We ran r2SCAN on a dilute Tc impurity in Pd2B (space group Pnnm, orthorhombic) and found that its heat of solution of Tc on Pd's site is 0.65 eV, its heat of solution of Tc on Pd's site at saturation is 1.52 eV, its change of volume by one atom of Tc on Pd's site is -0.1 Å³ and its binding energy of Tc on Pd's site with a vacancy is -0.28 eV.